First-principles data

Formula & Space group & System & Functional & Bulk modulus K [GPa] \\
\hline
Hf2TiIrSi4 & Pm & - & PET-OMAD-S (machine-learned potential) & 153 \\
Cs2SnBr6 & Fm-3m & lattice fixed to that of Cs2SnI6 & LDA & 2 \\